DFT results

[r2SCAN meta-GGA] Ba4BiSb (I4mm): volume = 44.5 Å³ per atom